DFT results

Task: estimate the HSE06 ΔSCF on r²SCAN+rVV10 geometries result for a surface O atom (bonded to H and Si, and to Al of the adsorbate; level with the adsorbate-free surface's top heavy atom) beside the adsorbed product of the step O-AlMe(OiPr)* + H2O → O-Al(OH)(OiPr)* + CH4 (earlier: AlMe2(OiPr) monomer binds at O-H and loses Me as CH4) on hydroxylated α-cristobalite SiO2(101) (single silanols, 4.9 OH/nm²) (at a coverage of 0.61/nm²) (remark: its lab check passed, but had no case like this; the product may have lower forms).
Answer: O 1s core-electron binding energy (CEBE) from the adsorbate-free substrate's vacuum level on a scale anchored to one measured line 540.15 eV and O 1s BE shift from the substrate signal 2.20 eV